DFT results

compound & symmetry & system & method & remark & specific surface energy [J/m2] \\
\hline
PdSbSe & P213 & (210) surface & DFT (PBEsol) & - & 0.77 \\
Al2Sn4O10(O2) & P-1 & (010) surface & r2SCAN+rVV10 & - & 0.83 \\
AgCu$_2$SbS$_4$(110) & #31 & - & DFT (r2SCAN) & - & 0.22 \\
AgMgGaTe$_3$(111) & #9 & - & DFT (r2SCAN) & - & 0.36 \\
MoPd$_3$(011) & #59 & - & DFT (r2SCAN) & - & 2.12 \\
TlV3O9 & C2/c & (111) surface & DFT (r2SCAN) & may be polar & 0.50 \\
berlinite AlPO$_4$(01$\bar{1}$1) & - & - & DFT (r2SCAN) & - & 1.20 \\
Ca$_6$Al$_7$O$_{16}$F(101) & #122 & - & DFT (r2SCAN) & may be polar & 1.43 \\
Y$_6$Ir$_5$(20$\bar{3}$) & #12 & - & r2SCAN+rVV10 & - & 1.48 \\
SrLa$_3$Te$_4$(201) & #65 & - & DFT (PBEsol) & - & 0.44 \\
Ag$_2$ZnIn$_2$S$_5$(401) & #20 & - & DFT (r2SCAN) & - & 0.46 \\
NbMo$_6$(0001) & #166 & - & DFT (r2SCAN) & - & 3.23 \\
BaCa2Y6O12 & P-6 & (10-10) surface & DFT (r2SCAN) & - & 1.03 \\
Ga$_2$AlP$_3$(100) & #119 & - & DFT (r2SCAN) & - & 0.96 \\
Ti6BN3 & P21/m & (10-3) surface & DFT (r2SCAN) & - & 2.33 \\
MnPt$_2$Se$_6$(201) & #12 & - & DFT (r2SCAN) & - & 0.28 \\